First-principles data

formula & method & remark & reaction energy (each species adsorbed separately) [eV] \\
\hline
elementary step CH$_{2}$CN* + O* → CHCN* + OH* on Co(0001) & optB88-vdW//rev-vdW-DF2 & not checked against measurements & 0.51 \\